Computed values

formula	symmetry	case	functional	result
RaNiO₃	P6₃/mmc, #194	temperature: 300	Boltzmann equation in the hybrid HSE06	average fractional linewidth Γ/ω at T = 300 K from the HSE06 phonon BTE 1.68 %; κC/(κP + κC) at 300 K (phonon BTE, HSE06) 1.22 %
KFeS₂	C2/c, #15	temperature: 300	Boltzmann equation in the hybrid HSE06	average fractional linewidth Γ/ω at T = 300 K from the HSE06 phonon BTE 9.00 %
NiO	Fm-3m, #225	temperature: 300	Boltzmann equation in the hybrid HSE06	average fractional linewidth Γ/ω at T = 300 K from the HSE06 phonon BTE 1.50 %; κC/(κP + κC) at 300 K (phonon BTE, HSE06) 0.00 %
CeHfSbO₆	P312, #149	temperature: 300	Boltzmann equation in the hybrid HSE06	average fractional linewidth Γ/ω at T = 300 K from the HSE06 phonon BTE 1.22 %; κC/(κP + κC) at 300 K (phonon BTE, HSE06) 2.28 %
BaGeAs₂	I-42d, #122	temperature: 300	Boltzmann equation in the hybrid HSE06+D3	average fractional linewidth Γ/ω at T = 300 K from the HSE06 phonon BTE 3.99 %; κC/(κP + κC) at 300 K (phonon BTE, HSE06) 16.15 %
Cd₂PI	Pna2₁, #33	temperature: 300	Boltzmann equation in the hybrid HSE06	average fractional linewidth Γ/ω at T = 300 K from the HSE06 phonon BTE 10.20 %
TaVO4	I41md	temperature: 300	Boltzmann equation in the hybrid HSE06	average fractional linewidth Γ/ω at T = 300 K from the HSE06 phonon BTE 1.64 %
SrCaB₁₂O₈N₈	C2, #5	temperature: 300	Boltzmann equation in the hybrid HSE06	average fractional linewidth Γ/ω at T = 300 K from the HSE06 phonon BTE 1.75 %; κC/(κP + κC) at 300 K (phonon BTE, HSE06) 7.50 %
AlCrF₆	R-3, #148	temperature: 300	Boltzmann equation in the hybrid HSE06	average fractional linewidth Γ/ω at T = 300 K from the HSE06 phonon BTE 1.42 %; κC/(κP + κC) at 300 K (phonon BTE, HSE06) 3.47 %
FeAl₃O₆	R3, #146	temperature: 300	Boltzmann equation in the hybrid HSE06	average fractional linewidth Γ/ω at T = 300 K from the HSE06 phonon BTE 1.06 %; κC/(κP + κC) at 300 K (phonon BTE, HSE06) 2.66 %
Cs₃Ga₂(AsO₄)₃	Cm, #8	temperature: 300	Boltzmann equation in the hybrid HSE06	average fractional linewidth Γ/ω at T = 300 K from the HSE06 phonon BTE 30.45 %
VO	Pmmn, #59	temperature: 300	Boltzmann equation in the hybrid HSE06	average fractional linewidth Γ/ω at T = 300 K from the HSE06 phonon BTE 0.61 %; κC/(κP + κC) at 300 K (phonon BTE, HSE06) 0.20 %
SrCoN	P4/mmm	temperature: 300	Boltzmann equation in the hybrid HSE06	average fractional linewidth Γ/ω at T = 300 K from the HSE06 phonon BTE 1.46 %; κC/(κP + κC) at 300 K (phonon BTE, HSE06) 0.50 %
MnSnGeO₆	P312, #149	temperature: 300	Boltzmann equation in the hybrid HSE06	average fractional linewidth Γ/ω at T = 300 K from the HSE06 phonon BTE 0.75 %; κC/(κP + κC) at 300 K (phonon BTE, HSE06) 0.70 %
WBO₃	R-3c, #167	temperature: 300	Boltzmann equation in the hybrid HSE06	average fractional linewidth Γ/ω at T = 300 K from the HSE06 phonon BTE 0.70 %; κC/(κP + κC) at 300 K (phonon BTE, HSE06) 1.00 %
CuMg₅O₆	C2/m, #12	temperature: 300	Boltzmann equation in the hybrid HSE06	average fractional linewidth Γ/ω at T = 300 K from the HSE06 phonon BTE 0.97 %; κC/(κP + κC) at 300 K (phonon BTE, HSE06) 3.43 %